Q: What does DFT (r2SCAN) give for an O atom (bonded to 1 In and 2 Zn; 3.50 Å from the defect) at an O vacancy holding one H (charge -1; as H on metal; the missing O was bonded to 1 Ga and 3 Zn; nearest metals Zn at 2.0 Å, Ga at 2.2 Å, Zn at 2.5 Å, Zn at 2.5 Å and Zn at 2.7 Å) in low-density amorphous InGaZnO4 (5.53 g/cm³) (remark: not checked against measurements; a learned potential made the glass; it may ionize in a larger cell; metals trap two of the electrons, and in HSE06 such forms are almost never as stable as charge +1; without the cell's charged background, about 0.2 eV higher per unit of positive charge; with the core hole its sign may differ)?
A: The initial-state ΔBE(O 1s) vs. the O mean in the defect-free film is -0.84 eV and the initial-state O 1s core-level shift (CLS) from the same atom's binding energy in the pristine structure is -0.13 eV.